* SnS (tin monosulfide), isolated sheet, in-plane strain: -1.5%, biaxial: r²SCAN (remark: doubtful: it relaxed to a cell whose proportions differ from the given one's by over 8%) lowest optical-branch frequency at the BZ center (negative for an imaginary mode) 64.10 1/cm
* Mn4H5 in P-42m: PET-OMat-S (machine-learned potential) lowest optical-branch frequency at the BZ center (negative for an imaginary mode) 120.1 1/cm
* CHf2N2Ti in P3m1: PET-OMAD-S (machine-learned potential) lowest optical-branch frequency at the BZ center (negative for an imaginary mode) 107.2 1/cm
* AlIn4Sb5 in R3m: PET-MAD-S 1.6+D3(BJ) (machine-learned potential) lowest optical-branch frequency at the BZ center (negative for an imaginary mode) 26.94 1/cm
* RbYS2 in R-3m, -2% biaxial strain in the (11-20) plane: GGA-PBE lowest optical-branch frequency at the BZ center (negative for an imaginary mode) 77.60 1/cm
* Cd2STe in P3m1, biaxial ε∥ = +2%, (0001) plane: Stillinger-Weber (force field) lowest optical-branch frequency at the BZ center (negative for an imaginary mode) 71.60 1/cm
* wurtzite indium phosphide, uniaxially strained by +4.5% along [0001], zero transverse strain: GGA-PBE lowest optical-branch frequency at the BZ center (negative for an imaginary mode) 56.47 1/cm
* AlInO3 in P6_3/mmc, with the lattice vectors of InGaO3: PET-MAD-S 1.6 (machine-learned potential) lowest optical-branch frequency at the BZ center (negative for an imaginary mode) 93.48 1/cm
* CaMnF4 in I4/mcm, +2.4% biaxial strain in the (001) plane: GGA-PBE lowest optical-branch frequency at the BZ center (negative for an imaginary mode) -73.06 1/cm
* AsCl4N2P in Cm: PET-OMat-S+D3(BJ) (machine-learned potential) lowest optical-branch frequency at the BZ center (negative for an imaginary mode) 35.96 1/cm
* YAlN2 in P4/mmm: SCAN lowest optical-branch frequency at the BZ center (negative for an imaginary mode) -346.0 1/cm
* K2BaGeO4 in I-4: SevenNet-0 (machine-learned potential) lowest optical-branch frequency at the BZ center (negative for an imaginary mode) 55.56 1/cm
* O8Si3Sn in C2: SevenNet-l3i5+D3(BJ) (machine-learned potential) lowest optical-branch frequency at the BZ center (negative for an imaginary mode) 75.96 1/cm
* Sr2NCl (strontium nitride chloride) in R-3m, biaxial ε∥ = +2%, (0001) plane: GGA-PBEsol lowest optical-branch frequency at the BZ center (negative for an imaginary mode) 104.7 1/cm, relative permittivity εr (electronic contribution, averaged over directions) 4.820, static refractive index n(0) averaged over directions 2.195
* BaSrNCl in R3m, on the lattice of BaSrNBr: SevenNet-l3i5 (machine-learned potential) lowest optical-branch frequency at the BZ center (negative for an imaginary mode) 65.81 1/cm
* Al3Ga2InN6 in P3m1, biaxial ε∥ = -1.6%, (10-10) plane: r²SCAN lowest optical-branch frequency at the BZ center (negative for an imaginary mode) 68.31 1/cm, relative permittivity εr (electronic contribution, averaged over directions) 4.996, static refractive index n(0) averaged over directions 2.235
* In2AlAs3 in P3m1: SevenNet-l3i5 (machine-learned potential) lowest optical-branch frequency at the BZ center (negative for an imaginary mode) 41.03 1/cm
* 2H graphite (carbon), +3% biaxial (0001) strain at constant perpendicular cell length: LDA (remark: doubtful) lowest optical-branch frequency at the BZ center (negative for an imaginary mode) 37.51 1/cm
* CdZnTe2 in R3m, +2% biaxial strain in the (0001) plane: GGA-PBE lowest optical-branch frequency at the BZ center (negative for an imaginary mode) 35.18 1/cm
* Mg5O7Zn2 in I4/mmm: rigid-ion Morse (force field) lowest optical-branch frequency at the BZ center (negative for an imaginary mode) 90.24 1/cm
* Hf3ZrN4 in Cmmm: SevenNet-0 (machine-learned potential) lowest optical-branch frequency at the BZ center (negative for an imaginary mode) -43.77 1/cm
* B2 ruthenium aluminide in Pm-3m, ε_[110] = -2.4%, uniaxial: GGA-PBE lowest optical-branch frequency at the BZ center (negative for an imaginary mode) 293.9 1/cm
* IrCu2 in I4/mmm: GGA-PBE lowest optical-branch frequency at the BZ center (negative for an imaginary mode) 120.0 1/cm
* BiNbBr8 in C2/m: PBE+D3(BJ) lowest optical-branch frequency at the BZ center (negative for an imaginary mode) 32.04 1/cm